First-principles data

r²SCAN gives As substituting for Si at the metastable form of the coincidence interface of Si-terminated NiSi2(111) with O-terminated α-quartz SiO2(0001) (most stable site, one solute atom per 0.88 nm², matched at 7:4 surface cells, rotated by 19.1°, SiO2 strained by 2.4% and 2.4%) (remark: an idealized interface, with no sites tried inside the SiO2; the partner has distorted; the clean interface may be only metastable) a smallest As-Ni spacing around the As solute of 2.38 angstrom, a smallest As-Si spacing around the As solute of 2.72 angstrom, an As solute charge from Bader analysis of -0.15 e and a V$_{Voronoi}$ of the As solute of 23.4 Å^3.